DFT results

Calculations on the La–Hf pair (neutral atoms, isolated) (energetically most favorable electronic state identified) with scalar-relativistic r2SCAN yield an energy of the next electron configuration found above the lowest (0.4 Å apart) of 0.37 eV, an energy of the next electron configuration found above the lowest (0.7 Å apart) of 0.38 eV, an energy of the next electron configuration found above the lowest (0.8 Å apart) of 0.31 eV, an energy of the next electron configuration found above the lowest (1.1 Å apart) of 0.23 eV, an energy of the next electron configuration found above the lowest (1.2 Å apart) of 0.74 eV and an energy of the next electron configuration found above the lowest (1.3 Å apart) of 0.39 eV.